Calculated properties

- MoNi5Pt6 (Cmmm): DFT (r2SCAN) states at the Fermi level 0.94 per eV per atom
- samarium chromate(V) (I4$_{1}$22): r²SCAN+U quadrupole coupling size (O) 2.71 MHz, highest NQR line (O) 0.725 MHz
- Ni$_{5}$RhCu$_{2}$ (Immm): DFT (r2SCAN) plasma frequency 5.39 eV, rms Fermi velocity 3.61 ×10⁵ m/s, resistivity times mean free path 7.41 ×10⁻¹⁶ Ω m², lowest plasma frequency 5.33 eV, highest plasma frequency 5.50 eV, resistivity times mean free path along best axis 6.89 ×10⁻¹⁶ Ω m²
- La$_{3}$NiAl (P4$_{2}$/mnm): DFT (r2SCAN) magnetisation 0.095 T, spin polarisation at Fermi level 25 %
- Pt9CuSb2 (P4/mmm): DFT (r2SCAN) volume 15.9 Å³/atom
- Zr$_{4}$Rh$_{7}$Ga$_{6}$ (Im-3m): DFT (r2SCAN) reflectance (450 nm) 55 %, reflectance (550 nm) 60 %, reflectance (633 nm) 53 %, reflectance (650 nm) 53 %
- BaTb$_{2}$Te$_{4}$ (Pnma): r²SCAN+rVV10 shifted to the HSE06 gap refractive index at long wavelengths 2.77, electronic permittivity 7.66, refractive index at 589 nm 3.22, birefringence at long wavelengths 0.068, birefringence at 589 nm 0.189, onset of direct absorption at 1 per μm 2.08 eV
- Cs$_{3}$PaSn$_{2}$Te$_{6}$ (C2/m): r²SCAN+rVV10 volume 40.2 Å³/atom